Computed values

transition-state theory on RPBE//r²SCAN+rVV10 predicts that the etch step (*Ge)3GeCl + Cl2(g) → (*Ge)2GeCl2 + *GeCl (Cl2 breaking the Ge-Ge back bond) on H-terminated Ge(111) (one H per surface Ge atom) (A_cell = 1.25 nm²) (remark: r2SCAN+rVV10 missed its lab check on barriers; a lower path may exist) has a log10 of the rate of crossing the barrier in s⁻¹ (from the gas at 1 Torr, per free site, 25 °C) of -14.5, a log10 of the rate of crossing the barrier in s⁻¹ (from the gas at 1 Torr, per free site, 250 °C) of -7.1 and a log10 of the rate of crossing the barrier in s⁻¹ (from the gas at 1 Torr, per free site, 600 °C) of -3.1. transition-state theory on RPBE//r²SCAN+rVV10 predicts that the reaction H(g) + Cl* → HCl(g) (abstraction by a radical) at a surface C atom on otherwise H-passivated diamond(001)-2×1 (H adsorbed on a neighbouring C atom, 1.01 nm² slab cell) (remark: r2SCAN+rVV10 missed its lab check on barriers) has a log10 of the rate of crossing the barrier in s⁻¹ (from the gas at 1 Torr, per free site, 700 °C) of 5.1, a log10 of the rate of crossing the barrier in s⁻¹ (from the gas at 1 Torr, per free site, 900 °C) of 5.3 and a log10 of the rate of crossing the barrier in s⁻¹ (from the gas at 1 Torr, per free site, 1100 °C) of 5.4. transition-state theory on HSE06-D3(BJ)//r²SCAN+rVV10 with a ωB97M-V cluster correction gives the reaction O-ZnCl* + H2O → O-Zn(OH)* + HCl (co-reactant's ligand exchange; following O-H* + ZnCl2 → O-ZnCl* + HCl; the grafted Zn is bonded to one O and one OH of the surface) on α-cristobalite SiO2(101) at a hydroxyl coverage of 4.9 nm⁻² (one OH per silanol Si) (A_cell = 1.63 nm²) (remark: r2SCAN+rVV10 missed its lab check on barriers; the products lie above the transition state) a log10 of the rate of crossing the barrier in s⁻¹ (from the gas at 1 Torr, per free site, 200 °C) of -4.4, a log10 of the rate of crossing the barrier in s⁻¹ (from the gas at 1 Torr, per free site, 300 °C) of -3.4, a log10 of the rate of crossing the barrier in s⁻¹ (from the gas at 1 Torr, per free site, 400 °C) of -2.6, a log10 of the rate constant of crossing the barrier in s⁻¹ (from the adsorbed state, 100 °C) of -8.3, a log10 of the rate constant of crossing the barrier in s⁻¹ (from the adsorbed state, 200 °C) of -4.0 and a log10 of the rate constant of crossing the barrier in s⁻¹ (from the adsorbed state, 300 °C) of -1.2. transition-state theory on ωB97M-V//r²SCAN+rVV10 gives the ligand transfer F* + SOCl2 → Cl* + SOFCl, which hands Cl to a top Si atom (originally bonded to 3 N and 1 F) on β-Si3N4(0001) with 6.0 F and 6.0 NH per nm² (1.50 nm² cell) (remark: r2SCAN+rVV10 missed its lab check on barriers; a lower path may exist) a log10 of the rate of crossing the barrier in s⁻¹ (from the gas at 1 Torr, per free site, 150 °C) of -28.2, a log10 of the rate of crossing the barrier in s⁻¹ (from the gas at 1 Torr, per free site, 250 °C) of -22.7, a log10 of the rate of crossing the barrier in s⁻¹ (from the gas at 1 Torr, per free site, 350 °C) of -18.9, a log10 of the rate constant of crossing the barrier in s⁻¹ (from the adsorbed state, 150 °C) of -22.0, a log10 of the rate constant of crossing the barrier in s⁻¹ (from the adsorbed state, 250 °C) of -15.5 and a log10 of the rate constant of crossing the barrier in s⁻¹ (from the adsorbed state, 350 °C) of -11.1.